With r2SCAN+rVV10, we obtain for Pb substituting for Bi in La2BiSbTe2 (P-4m2) (1 in 4) a calculated highest occupied to lowest unoccupied eigenvalue gap of 0.000 eV.

With DFT (LDA), we obtain for triclinic Ba2AlSiP (#2) a calculated highest occupied to lowest unoccupied eigenvalue gap of 0.078 eV.

Calculations on As replacing O (As_O) (site 2 of 4) in α-strontium metatantalate (sublattice concentration 1/24) with hybrid DFT (HSE06) yield a calculated highest occupied to lowest unoccupied eigenvalue gap of 1.581 eV, a total spin magnetic moment of the cell of 1 μB and a highest spin moment of any atom of 0.404 μB.

With hybrid DFT (HSE06), we obtain for rhombohedral Sr3GeN3 (#148) a calculated highest occupied to lowest unoccupied eigenvalue gap of 0.871 eV.

Calculations on trigonal Hf3Ti3TeS5Se6 (#143) (long dopant–dopant distance) with DFT (r2SCAN) yield a calculated highest occupied to lowest unoccupied eigenvalue gap of 0.065 eV.

With hybrid DFT (HSE06), we obtain for a neutral Ba vacancy (V_Ba) (12-fold site) in orthorhombic Ba3SnO (#74) (30 atoms per supercell) a calculated highest occupied to lowest unoccupied eigenvalue gap of 0.000 eV.

Calculations on a neutral In vacancy (V_In) (site 4 of 6) in monoclinic In6AlAs2Sb5 (#8) (42 atoms per supercell) with DFT (r2SCAN) yield a calculated highest occupied to lowest unoccupied eigenvalue gap of 0.000 eV.

Calculations on As replacing O (As_O) in powellite (calcium molybdate) (sublattice concentration 1/16) with HSE12s yield a calculated highest occupied to lowest unoccupied eigenvalue gap of 1.280 eV, a total spin magnetic moment of the cell of 1 μB and a highest spin moment of any atom of 0.374 μB.

Calculations on rhombohedral ordered Cd0.6Hg0.4S0.4Se0.6 (#160) with optB86b-vdW yield a calculated highest occupied to lowest unoccupied eigenvalue gap of 0.000 eV.

With rMS-RPBEl, we obtain for Si8C7Ge (F-43m) a calculated highest occupied to lowest unoccupied eigenvalue gap of 0.000 eV.

Calculations on Mn replacing Sn (Mn_Sn) in chalcopyrite-type zinc tin antimonide (25% Mn-doped) with optB86b-vdW+U (remark: doubtful: the moment doesn't fit the electron count, so bands are partly filled on this k-mesh) yield a calculated highest occupied to lowest unoccupied eigenvalue gap of 0.000 eV.

With rVV10, we obtain for I substituting for Se (next to 3 Ti) in TiSn2S2Se4 (P-3m1) (1 in 16) (remark: doubtful: the moment doesn't fit the electron count, so bands are partly filled on this k-mesh) a calculated highest occupied to lowest unoccupied eigenvalue gap of 0.000 eV.

Calculations on Bi replacing Te (Bi_Te) (site 2 of 5) in monoclinic Hg7Se2Te5 (#8) (20% Bi-doped) with DFT (LDA) yield a calculated highest occupied to lowest unoccupied eigenvalue gap of 0.000 eV.

With DFT (r2SCAN), we obtain for a neutral In vacancy (V_In) (site 3 of 5) in monoclinic In5GaN6 (#8) (36 atoms per supercell) a calculated highest occupied to lowest unoccupied eigenvalue gap of 0.161 eV.

Calculations on Al replacing Hg (Al_Hg) (next to 1 S and 3 Se) in trigonal ordered Cd0.5Hg0.5S0.5Se0.5 (#156) (25% Al-doped) with PBEsol+D3(BJ) yield a calculated highest occupied to lowest unoccupied eigenvalue gap of 0.000 eV.

With DFT-PBEsol, we obtain for a neutral As interstitial in AsNbO4 (P21) (24-atom cell) a calculated highest occupied to lowest unoccupied eigenvalue gap of 0.494 eV.